| compound | space group | system | method | remark | result |
|---|---|---|---|---|---|
| C1 Sc3 Si1 | No. 221 | Si-site Pb (Pb_Si), substitution level 1/8 | r2SCAN | - | ΔE_sub -0.21 eV |
| Mn1 Nb5 | No. 123 | (101)-oriented surface, film thickness 9.1 Å | HISS | doubtful: it includes the strain energy of another functional's geometry | surface energy per unit area 2.90 J m-2 |
| ordered GaP0.2Sb0.8 | No. 44 | (100)-oriented surface, film thickness 4.2 Å | r2SCAN | - | conduction band minimum below the vacuum level 3.82 eV |
| Ba2 Hf1 O4 | No. 139 | (001)-oriented surface, film thickness 13.3 Å | r2SCAN | doubtful: the cell, or its vacuum, may be too small for this result | conduction band minimum below the vacuum level 0.58 eV |
| Al2 In1 P2 Sb1 | No. 8 | P-site Se (Se_P) (next to 2 Al and 2 In), 12.5% Se doping | HSE06 | - | calculated largest gap near E_F 1.394 eV; calculated energy separation between the highest filled and lowest empty states 0.000 eV |
| S2 Se6 Sn3 Ti1 | No. 156 | - | r²SCANh | - | calculated largest gap near E_F 0.808 eV; calculated energy separation between the highest filled and lowest empty states 0.808 eV |
| Au6 Rh1 Zr2 | No. 12 | (001)-oriented surface, film thickness 12.5 Å | r²SCAN+rVV10 | - | DOS within ~0.2 eV of E_F 0.504 states/eV per atom |
| K2CaHfSe4 | P2/m | Sb substituting for Ca, 1 in 4 | HSE06 | doubtful: it includes the strain energy of another functional's geometry | ΔE_sub 4.66 eV |